| Formula | System | Functional | Remark | Result |
|---|---|---|---|---|
| SiH* on Co(0001) | 0.85 nm² of surface per periodic cell | r²SCAN+rVV10//rev-vdW-DF2 | not checked against measurements; lies above a mixture of thinner and denser layers in rev-vdW-DF2; its magnetic state may differ from rev-vdW-DF2's | mean reaction energy per adsorbate for forming the adlayer from SiH4(g) and H2(g), at 4.7 nm⁻² -1.05 eV; mean reaction energy per adsorbate for forming the adlayer from SiH4(g) and H2(g), at 7.1 nm⁻² -1.10 eV; mean reaction energy per adsorbate for forming the adlayer from SiH4(g) and H2(g), at 10.6 nm⁻² -1.03 eV; mean reaction energy per adsorbate for forming the adlayer from SiH4(g) and H2(g), at 16.5 nm⁻² -0.51 eV |
| hydroxylated m-HfO2(-111) slab with 2.3 singly coordinated and 2.3 bridge-bonded OH groups per nm² of surface | N atom (bonded to H and 2 Si, and to Hf of the surface; donating an H bond to O) of intact adsorbed SiMe3(NHSiMe3), θ = 0.76 nm⁻² | r²SCAN+rVV10 | - | N-H bond distance 1.04 angstrom; N-Si bond distance 1.81 angstrom; distance from adsorbate N to the bonded surface Hf atom 2.46 angstrom; H-bond distance between its own H and the accepting O atom 2.00 angstrom; height along the surface normal, measured from the adsorbate-free slab's topmost heavy atom 0.9 angstrom |
| *CH3C(C)CH2 → *CH3C(C)CH + *H on TaSi2(10-12) (Si-terminated) | - | optB88-vdW//rev-vdW-DF2 | not checked against measurements; the surface itself rearranges | reaction energy E_rxn, non-interacting separate adsorbates -0.38 eV |
| the aqueous reaction Si(OH)2(CH3)(OSiH3) + H3PO4 → Si(OH)2(CH3)(OP(O)(OH)2) + SiH3(OH) | undissociated molecules at 1 mol/L in pure water, no explicit solvent | DLPNO-CCSD(T)/CBS//B3LYP-D4 plus ωB97M-V/SMD solvation | checked against only a few measurements | ΔG of reaction (25 °C) 5.8 kJ mol⁻¹ |